Formula; Symmetry; System; Functional; Remark; Result
Na2CdPb; F-43m; r2SCAN structure; LAK + Boltzmann transport with a constant mean free path; the same calculation in r2SCAN missed its lab check; "apparent carrier density from the size of the mean Hall coefficient at 295 K 0.236 ×10²² cm⁻³; Hall mobility at 295 K per nm of mean free path 4.03 cm²/(V s)"
orthorhombic Ca3Al2Si2; Immm; relaxed using the r2SCAN functional, a the shortest axis and c the longest; r2SCAN + Boltzmann transport with a constant mean free path; "this method missed its lab check; so anisotropic that a polycrystal's value can lie far from the mean"; "apparent carrier density from the size of the mean Hall coefficient at 295 K 2.74 ×10²² cm⁻³; Hall mobility at 295 K per nm of mean free path 0.606 cm²/(V s)"
Li2Pd; P6/mmm; r2SCAN structure; HSE06 + Boltzmann transport with a constant mean free path; "the same calculation in r2SCAN missed its lab check; the lattice has imaginary phonons at 295 K in one or more functionals; so anisotropic that a polycrystal's value can lie far from the mean"; "apparent carrier density from the size of the mean Hall coefficient at 295 K 2.97 ×10²² cm⁻³; Hall mobility at 295 K per nm of mean free path 1.66 cm²/(V s)"
monoclinic La4B2CI5; C2/m; r2SCAN-optimized geometry with lattice parameters b < c < a; r2SCAN + Boltzmann transport with a constant mean free path; "this method missed its lab check; without dispersion, so weakly bound layers or chains may lie too far apart; so anisotropic that a polycrystal's value can lie far from the mean; numerically unsure, as it hardly conducts in one direction"; apparent carrier density from the size of the mean Hall coefficient at 295 K 0.0339 ×10²² cm⁻³
tetragonal LaMgSi2; I41/amd; r2SCAN-relaxed structure; LAK + Boltzmann transport with a constant mean free path; "the same calculation in r2SCAN missed its lab check; so anisotropic that a polycrystal's value can lie far from the mean"; "apparent carrier density from the size of the mean Hall coefficient at 295 K 2.24 ×10²² cm⁻³; Hall mobility at 295 K per nm of mean free path 0.842 cm²/(V s)"
rhombohedral Bi2Ge3Te6; R3m; r2SCAN-relaxed structure; r2SCAN + Boltzmann transport with a constant mean free path; "this method missed its lab check; without dispersion, so weakly bound layers or chains may lie too far apart; its Fermi surface is small, so slight doping could change this greatly; it has a gap, or nearly one, in some functional, so may be no metal"; "apparent carrier density from the size of the mean Hall coefficient at 295 K 0.0147 ×10²² cm⁻³; Hall mobility at 295 K per nm of mean free path 13.2 cm²/(V s)"
orthorhombic YVB4; Pbam; crystal structure from r2SCAN, cell edges c, a, b in order of increasing length; HSE06 + Boltzmann transport with a constant mean free path; "the same calculation in r2SCAN missed its lab check; so anisotropic that a polycrystal's value can lie far from the mean"; "apparent carrier density from the size of the mean Hall coefficient at 295 K 0.887 ×10²² cm⁻³; Hall mobility at 295 K per nm of mean free path 1.44 cm²/(V s)"
monoclinic NbRh; P2/m; structure optimized with r2SCAN, axes chosen so that c > a > b; LAK + Boltzmann transport with a constant mean free path; "the same calculation in r2SCAN missed its lab check; the lattice has imaginary phonons at 295 K in one or more functionals"; "apparent carrier density from the size of the mean Hall coefficient at 295 K 9.79 ×10²² cm⁻³; Hall mobility at 295 K per nm of mean free path 0.812 cm²/(V s)"
Mg2Ir5GaB2; P4/mbm; r2SCAN structure; PBEsol + Boltzmann transport with a constant mean free path; the same calculation in r2SCAN missed its lab check; "apparent carrier density from the size of the mean Hall coefficient at 295 K 2.06 ×10²² cm⁻³; Hall mobility at 295 K per nm of mean free path 1.91 cm²/(V s)"
hexagonal SrHgPb; P63mc; r2SCAN-relaxed structure; HSE06 + Boltzmann transport with a constant mean free path; the same calculation in r2SCAN missed its lab check; "apparent carrier density from the size of the mean Hall coefficient at 295 K 0.0738 ×10²² cm⁻³; Hall mobility at 295 K per nm of mean free path 9.03 cm²/(V s)"
rhombohedral Rh3Te8; R-3; r2SCAN-relaxed structure; PBEsol + Boltzmann transport with a constant mean free path; "the same calculation in r2SCAN missed its lab check; without dispersion, so weakly bound layers or chains may lie too far apart; so anisotropic that a polycrystal's value can lie far from the mean"; "apparent carrier density from the size of the mean Hall coefficient at 295 K 0.352 ×10²² cm⁻³; Hall mobility at 295 K per nm of mean free path 4.67 cm²/(V s)"
B20 PtAl; P213; r2SCAN structure; r2SCAN + SOC + Boltzmann transport with a constant mean free path; the same calculation in r2SCAN missed its lab check; "apparent carrier density from the size of the mean Hall coefficient at 295 K 0.331 ×10²² cm⁻³; Hall mobility at 295 K per nm of mean free path 4.81 cm²/(V s)"